DFT results

Task: estimate the DFT (PBEsol) result for Hf2Zr2VMoNi2 [I4mm].
Answer: formation energy referenced to the P4mm phases of HfZrMoNi and HfZrVNi 2.780 meV per atom, isotropic Poisson ratio (VRH) 0.347, isotropic aggregate VP 4.594 km/s, vt (polycrystal) 2.224 km/s and Debye temperature ΘD from the average sound velocity 291.6 K